Simulation summary

crystal; space group; method; remark; E_mix (ref. Ba2SnTiO6 and Sr2SnTiO6, both Fm-3m) [meV/atom]
BaSrSnTiO6; #216; DFT (PBEsol); doubtful: the cell and its end members may not have kept one structure; 4.017